When the Rh(C2H4) adsorbate on Rh(211) is calculated with rev-vdW-DF2, the shortest bond from adsorbate Rh to surface Rh is 2.55 Å, the longest Rh-C bond length within the adsorbate is 2.17 Å, the C-H bond length within the adsorbate is 1.09 Å and the C-C bond length within the adsorbate is 1.41 Å.